| Formula | Space group | System | Theory | Remark | Result |
|---|---|---|---|---|---|
| zirconium triselenide (ZrSe3) | P21/m, #11 | (001) in-plane biaxial strain of +1% | r2SCAN-L | - | median energy of the optical transitions 4.048 eV |
| SrLaVO4 | Cmcm | - | MACE-MPA-0 (machine-learned potential) | - | volume 13.9 Å³ per atom |
| ordered Mo0.5W0.5Si2 | P4/nmm, #129 | (001) in-plane biaxial strain of -1% | HSE | - | density of states within about 0.4 eV of the Fermi level 0.053 states/eV per atom |
| TaAu5 | P4/mmm, #123 | - | LDA | - | density of states within about 0.2 eV of the Fermi level 0.457 states/eV per atom |
| RePt3S8 | C2/m, #12 | - | HSE | - | largest spin moment on one atom 2.086 μB |
| Pt4CoCu5 | C2/m, #12 | - | GGA-PBEsol | - | density of states within about 0.2 eV of the Fermi level 0.859 states/eV per atom; spin polarisation near the Fermi level -48.01 %; largest spin moment on one atom 1.869 μB |
| C16H48Ge4Al2P2 | P-1, #2 | - | r2SCAN+rVV10 | doubtful | hole mass (harmonic mean over directions) 3.337 m_e |
| tetragonal tungsten(VI) oxide | P4/ncc, #130 | +1.5% [001] uniaxial strain | HSE | doubtful | reflectance at 589 nm 20.50 % |
| Ir4Mn | C2/m, #12 | under 2 GPa pressure | GGA-PBEsol | - | lattice constant a 4.653 Å; lattice constant b 2.685 Å; lattice constant c 10.94 Å; density 20.23 g/cm³; mean distance to the nearest neighbour 2.615 Å; shortest distance from Mn to its first shell of neighbours 2.568 Å |
| Nb2GeAs3 | P-4m2, #115 | - | r2SCAN+rVV10 | - | energy of formation -0.49 eV per atom |
| Nb2S5 | Pnma, #62 | - | Hartree-Fock | - | onset of strong absorption (10 per μm) 7.741 eV; reflectance at 589 nm 14.94 %; refractive index at 589 nm 2.260; extinction coefficient at 589 nm 0.000; refractive index at 193 nm 2.754; extinction coefficient at 193 nm 0.000 |
| Mg3BN3 | P4/mmm | - | mBJ | - | onset of strong absorption (10 per μm) 4.410 eV; reflectance at 589 nm 11.96 %; refractive index at 589 nm 2.057; extinction coefficient at 589 nm 0.038; refractive index at 193 nm 2.305; extinction coefficient at 193 nm 0.481 |
| Mo3S4Se2 | Cm, #8 | - | r2SCAN+rVV10 | - | hole mass (harmonic mean over directions) 0.832 m_e |
| Pt2Cu3Au3 | Pm, #6 | Pm site ordering, fraction of unlike pairs = 43% | r²SCAN | - | volume 14.9 Å³ per atom |
| HfTiO4 | P-421m | -1.6% biaxial strain in the (001) plane | vdW-DF2 | - | computed smallest direct gap 2.441 eV |
| BaAg2MnTe4 | I222 | - | MS1 | - | density of states within about 0.2 eV of the Fermi level 0.343 states/eV per atom; spin polarisation near the Fermi level 51.88 %; largest spin moment on one atom 3.823 μB |